Computed values

* dissociation step *CCCCC → *CCCC + *C on the (0001) facet of Ru: r²SCAN+rVV10//rev-vdW-DF2 (remark: the same calculation in rev-vdW-DF2 missed its lab check) E_a from the adsorbed reactant 1.03 eV